formula; symmetry; system; functional; shortest Ge–As separation, defect charge 0 [Å]; magnitude of the Ge displacement from its lattice site for defect charge 0 [Å]; shortest Ge–As separation, defect charge -1 [Å]; magnitude of the Ge displacement from its lattice site for defect charge -1 [Å]
Al₃InAs₄; P4̄3m; substitutional Ge impurity at the In site, ordered alloy; DD-RSH-CAM; 2.53; 0.00; 2.49; 1.42